Calculated properties

Y2(CN2)3 (space group C2/m) was studied in DFT-r2SCAN, where its C44 equals 25.5 GPa, its C55 equals 33.8 GPa, its C66 equals 46.3 GPa, its C15 equals 14.7 GPa, its C25 equals 5.6 GPa and its C35 equals 8.2 GPa.